Calculations on a neutral Li vacancy in RbLiBr2 (space group Immm) (40-atom cell, from the pure elements) with SevenNet-0 (machine-learned potential) yield an E_f of 2.3 eV.